formula & symmetry & case & method & bulk modulus [GPa] & observed \\
\hline
HgSe & R3m & on the lattice of CdSe & PET-MAD-S 1.6 (machine-learned potential) & 54 & unstrained HgSe (zincblende, F-43m): bulk modulus 51.7 GPa \\
NbO2 & I41/amd & - & DFT-PBEsol & 200 & NbO2 (tetragonal, I41/a): bulk modulus 234.55 GPa (298 K, isothermal, Hill average from single-crystal constants, ultrasonic pulse) \\